DFT results

AuIn in No. 123, (110) facet, 5.3-Å-thick slab by PBE+rVV10L => DOS near EF (about ±0.2 eV) 0.411 states/eV per atom
MoWO₆ in No. 99 by DFT (PBE) => E_f -2.06 eV per atom
HfSiO₄ in No. 65, (010) facet, 13.0-Å-thick slab by DFT-LDA => electron affinity (EA) 6.12 eV
TiMoN₂ in No. 156, Mo-site In (InMo) (site 2 of 2), 1 of 8 replaced by DFT (PBEsol) => substitution energy E_sub 3.77 eV
PaSO in No. 216, (110) facet, 4.2-Å-thick slab by DFT (r2SCAN) (remark: doubtful: the cells may differ in a second way, such as a distortion that only some of them made, so their differences needn't come from the stated change) => electron work function 3.72 eV
RhMnS4 in P21/c, (010) surface, 8.2 Å film by DFT (PBEsol) (remark: doubtful) => surface energy 1.26 J/m^2
MgZnF₄, slab cut parallel to the (100) plane, approximately 13 Å in thickness, {110}-oriented in the parent tetragonal frame, chlorine in place of the outermost fluorine by DFT (PBE) => ionisation energy 6.91 eV
TaWMo₂P₄ in No. 8, neutral missing P atom (VP) (next to 3 Mo, 1 Ta and 2 W), 24-atom cell, chemical potentials of the pure elements by MACE-MPA-0 (machine-learned potential) => energy of formation 2.68 eV